Computed values

Ti-Mo compound TiMo$_2$ (space group Fmmm), (010)-oriented surface, 4.6 Å film | DFT (PBE) | density of electronic states g(E) within roughly 0.2 eV on either side of the Fermi level: 1.575 states/eV per atom
chalcopyrite beryllium silicon nitride, (110)-oriented surface, 5.8 Å film | DFT (PBE) | surface energy γ: 2.4 J/m²